r²SCAN gives Li2PbSiS4 in I-42m a G of 22 GPa and a modulus of elasticity of 56 GPa.

r2SCAN+U, with HSE06's ε∞ predicts that NbVO$_4$ in P2$_1$/c, no. 14 has a maximum zone-center phonon frequency with LO-TO splitting of 833 1/cm and a maximum principal refractive index n$_{max}$ of 2.47.

an optimally tuned hybrid with spin-orbit coupling predicts that Y$_2$GaN$_3$ in C2/c, no. 15 has a calculated band gap E$_g$ of 2.66 eV.

r2SCAN+rVV10 predicts that the (01$\bar{1}$5) face of CdAlSbSe in R3m, no. 160 (remark: may be polar) has a surface formation energy of 0.77 J m⁻².

r2SCAN+rVV10 gives Cs2GeSe3 in C2/m a bulk modulus B$_0$ of 15 GPa.

r²SCAN gives Nd$_4$InTe$_3$ in I4/mmm, no. 139 (remark: 4f moments left out) a magnetization M of 0.00 Bohr magnetons per atom.

r²SCAN gives the (210) face of Sr$_2$PrSbO$_6$ in Fm$\bar{3}$m, no. 225 a surface formation energy of 0.98 J m⁻².

HSE06 predicts that Al$_2$WO$_6$ in P$\bar{3}$1m, no. 162 has a calculated band gap E$_g$ of 3.89 eV.